Simulation summary

## CdCu2SiS3Te (Cm, monoclinic)
PET-MAD-S 1.6 (machine-learned potential) results
formation energy: -0.52 eV per atom

## ordered TiCo2In0.5Al0.5 (P4/mmm, tetragonal)
r²SCAN results
remark: doubtful
density of states within about 0.2 eV of the Fermi level: 0.309 states/eV per atom
spin polarisation near the Fermi level: 90.45 %
largest spin moment on one atom: 0.944 μB

## ScIr2Cd (Fm-3m)
mBEEF results
density of states within about 0.2 eV of the Fermi level: 0.505 states/eV per atom
mean Fermi velocity: 6.356 10⁵ m/s

## Sc4As2SbSe (P2/m, monoclinic), under biaxial strain of +1.2% in the (001) plane
r²SCAN results
computed band gap: 0.00 eV

## HgCd2BeMg2Se6 (Pm, monoclinic)
LDA results
hole mass (harmonic mean over directions): 0.255 m_e

## TaLiTe2 (P6_3/mmc, hexagonal)
SevenNet-0 (machine-learned potential) results
lowest optical phonon at the zone centre (negative if imaginary): 25.85 cm⁻¹

## ScNa2SbSe2S2 (P2/m, monoclinic)
PBEsol results
volume: 22.5 Å³ per atom

## TlAlF6 (R-3)
SevenNet-0 (machine-learned potential) results
shear modulus (Hill average): 25.88 GPa
Young's modulus (Hill average): 59.04 GPa
elastic constant C11: 55.75 GPa
elastic constant C12: -5.18 GPa
elastic constant C13: 23.17 GPa
elastic constant C33: 72.08 GPa